Formula & Space group & observed & Method & Remark & Formation energy [eV/atom] \\
\hline
Li₂AgSO₄F & #111 & - & BLYP & - & -1.60 \\
W₂VMo₃Cr₂ & #107 & - & r2SCAN meta-GGA & - & 0.05 \\
BaSeI & #71 & - & PET-MAD-S 1.6 (machine-learned potential) & - & -1.96 \\
Ca₂RhAgN & #123 & - & PET-OMat-S (machine-learned potential) & - & -0.59 \\
MgAgSn & #216 & - & PET-OMat-S (machine-learned potential) & - & -0.17 \\
InGaBSb₃ & #44 & - & DFT-LDA & - & 0.23 \\
RbGaF₃ & #2 & - & PBEsol+D3(BJ) & doubtful: it includes the strain energy of another functional's geometry & -2.56 \\
Sc₃Zn₂Ga & #123 & - & vdW-DF2 & doubtful: it includes the strain energy of another functional's geometry & -0.41 \\
SnSi₅C₆ & #25 & - & DFT (PBEsol) & - & -0.05 \\
beta-SrCN₂ & - & SrCN2 (phase not stated): formation enthalpy -72.5 kcal/mol (298 K) & DFT (PBEsol) & - & -0.91 \\
In5Ga3N8 & Cm & - & DFT (PBEsol) & - & -0.17 \\
Ca₂P₂O₇ & #12 & Ca2P2O7 (phase not stated): formation enthalpy -3338.8 kJ/mol (single crystal, 298 K) & DFT (PBEsol) & - & -2.83 \\
Cs2KInCl6 & R-3 & - & MS2 & doubtful: it includes the strain energy of another functional's geometry & -1.85 \\
AgAt & #216 & - & r2SCAN meta-GGA & - & -0.38 \\
MgAl3O & Pm-3m & - & r²SCAN+rVV10 & - & -0.25 \\
LaCuGa & #44 & - & r²SCAN+SOC & - & -0.51 \\
Sn₂HfGeP₄ & #8 & - & r²SCAN+D3(BJ) & - & -0.09 \\
Sn₆SiGe₃ & #160 & - & HSE06 hybrid DFT & - & 0.07 \\
VCr₂ & #227 & - & MACE-MPA-0 (machine-learned potential) & - & 0.05 \\
Sr₂MnO₂Cl₂ & #139 & - & r²SCAN+rVV10 & - & -2.71 \\
InAlSe3 & Cc & - & DFT (PBEsol) & - & -0.65 \\
Sn3SbO4F3 & R3 & - & HSE06 hybrid DFT & doubtful: it includes the strain energy of another functional's geometry & -1.62 \\
TaNiSi & #216 & - & WC & - & -0.36 \\
HfTiZrNi₄Sb₄ & #82 & - & r²SCAN+rVV10 & - & -0.67 \\
ZrCu₄Sn & #216 & - & MACE-MPA-0 (machine-learned potential) & - & -0.09 \\
BS & #225 & - & mBEEF & doubtful: it includes the strain energy of another functional's geometry & 0.97 \\
La2PdTe & R-3m & - & HSE06 hybrid DFT & - & -1.31 \\
BaCa₅Sr₂Ta₄O₁₈ & #174 & - & r2SCAN meta-GGA & - & -3.29 \\
SnSi₄C₅ & #160 & - & r2SCAN meta-GGA & - & -0.02 \\
Ca2AuGa & Fm-3m & - & HSE06 hybrid DFT & - & -0.54 \\
Sc2ZrZn & P4/mmm & - & mBEEF & - & -0.20 \\
Fe3CuNi2Ge2 & Fmmm & - & PET-OMat-S (machine-learned potential) & - & -0.09 \\